1. HfO2 (amorphous, 6.7 surface F per nm²), Si atom (in Cl3Si; bonded to 3 Cl, and to O of the surface) of reacted SiCl4 (split into Cl3Si (on O) and Cl (on Hf)), surface coverage 0.84 nm⁻²: PBEsol ΔSCF on r2SCAN+rVV10 geometries (remark: not checked against measurements; one small patch, and a learned potential made the glass; the surface is metastable, as it has a lower form; other products may be lower) Si 2p3/2 chemical shift referenced to the silicon atom bonded to 4 Cl in the free SiCl4 molecule -1.21 eV
2. hydroxylated (001) surface of anatase TiO2 with 4.7 terminal OH groups per nm², Si atom (in ClH2Si; bonded to 2 H and Cl, and to O of the surface) of the adsorbed product of the step O-H* + SiH2Cl2 → O-SiH2Cl* + HCl, surface coverage 0.78 nm⁻²: r2SCAN ΔSCF on r2SCAN+rVV10 geometries (remark: not checked against measurements; the real surface's full reconstruction is left out; the product may have lower forms) Si 2p3/2 BE shift relative to gas-phase SiH2Cl2 (Si bonded to 2 H and 2 Cl) -1.53 eV, silicon 2p3/2 binding-energy shift due to initial-state effects, relative to Si bonded to 2 H and 2 Cl in an isolated SiH2Cl2 molecule -0.42 eV, electronic relaxation component of the Si 2p3/2 core-electron binding energy (CEBE) shift from Si coordinated by 2 H and 2 Cl in gas-phase SiH2Cl2 -1.11 eV
3. bare Mo(110), Si atom (bonded to 3 O and C) of intact adsorbed Si(nPr)(OMe)3, coverage 0.65 per nm²: r2SCAN ΔSCF on r2SCAN+rVV10 geometries (remark: not checked against measurements; at best metastable, as a reacted form is lower) core-level Si 2p3/2 binding-energy shift (relative to Si bonded to 3 O and C in gaseous Si(nPr)(OMe)3, after adding the adsorbate-free surface's work function) 0.82 eV, initial-state part of the Si 2p3/2 shift (relative to Si bonded to 3 O and C in gaseous Si(nPr)(OMe)3, after adding the adsorbate-free surface's work function) 2.92 eV, final-state (screening) part of the Si 2p3/2 shift (relative to Si bonded to 3 O and C in gaseous Si(nPr)(OMe)3, after adding the adsorbate-free surface's work function) -2.10 eV
4. clean InP(110), Si atom (in Cl3Si; bonded to 3 Cl, and to P of the surface) of the adsorbed product of the step Si2Cl6 → SiCl3* + SiCl3* (SiCl3 = trichlorosilyl), surface coverage 0.68 nm⁻²: r2SCAN ΔSCF on r2SCAN+rVV10 geometries (remark: not checked against measurements; the product may have lower forms) Si 2p3/2 core-level shift (CLS) from the line of Si with bonds to 3 Cl and to Si in gas-phase Si2Cl6 -1.24 eV, initial-state Si 2p3/2 binding energy shift with respect to Si bound to 3 Cl and another Si in gaseous Si2Cl6 0.47 eV, Si 2p3/2 BE shift due to final-state effects (ref. Si bound to 3 Cl and Si in Si2Cl6 vapour) -1.71 eV